HSE06 ΔSCF on r2SCAN geometries gives an In atom (with a share of the trapped electrons; neighbours O at 2.20, 2.26, 2.30 and 2.33 Å; nearest metal Zn at 2.67 Å; 1.78 Å from the defect) at an O vacancy holding one H (charge -1; as H on metal; the missing O was bonded to 1 In, 1 Ga and 1 Zn; nearest metals In at 1.8 Å, Zn at 1.9 Å, Ga at 2.1 Å, In at 2.7 Å and In at 3.5 Å) in amorphous InGaZnO4 (remark: not checked against measurements; a learned potential made the glass; it may ionize in a larger cell; metals trap two of the electrons, and in HSE06 such forms are almost never as stable as charge +1; without the cell's charged background, about 0.2 eV higher per unit of positive charge) an In 3d chemical shift in binding energy, referenced to the average of all In sites in the defect-free film of -0.38 eV.